At the r2SCAN+U level, Ni3(PO4)2 (space group P21/c) shows a density ρ of 3.93 g/cm³ and a signed distance to the hull of all other phases (positive above) of 25 meV atom⁻¹.
According to r2SCAN+U, Na3Mn3Si2O10 (space group Pm, monoclinic) has a density ρ of 3.22 g/cm³ and a signed distance to the hull of all other phases (positive above) of 138 meV atom⁻¹.